Task: estimate the r2SCAN meta-GGA result for orthorhombic LaTc4Ge2 (Cmmm, orthorhombic).
Answer: volumetric mass density 8.95 g/cm^3, energy relative to the most stable decomposition products -56 meV per atom and electronic density of states at the Fermi level N(EF) 0.51 per eV per atom

Task: estimate the r2SCAN meta-GGA result for orthorhombic CoVO4 (Cmmm, orthorhombic) (remark: the magnetic order is undecided).
Answer: magnitude of the spin polarization at the Fermi level 27 %

Q: What does r2SCAN meta-GGA give for monoclinic DyB3O6 (C2, monoclinic)?
A: The ΔHf is -2.94 eV/atom.

Q: What does r2SCAN meta-GGA give for monoclinic Li2Pb2O5 (C2/m, monoclinic)?
A: The volumetric mass density is 7.46 g/cm^3, the energy relative to the most stable decomposition products is 81 meV per atom and the cohesive energy is 3.85 eV/atom.

Q: What does DFT (PBEsol) give for CaDyS2 (Fd-3m) (wavelength: 555, thickness: 200)?
A: The ΔR between polarizations at 555 nm is 0 points.

Q: What does r2SCAN, from the optical spectrum give for NaTiNi2 (Fm-3m)?
A: The plasma frequency of the conduction electrons is 5.34 eV.

Task: estimate the r2SCAN+U result for Li2FeTcO6 (R-3).
Answer: ΔHf -1.77 eV/atom

Task: estimate the r2SCAN+rVV10 result for cubic Mg4As2Se (Fd-3m, cubic).
Answer: volumetric mass density 3.18 g/cm^3 and cohesive energy 3.19 eV/atom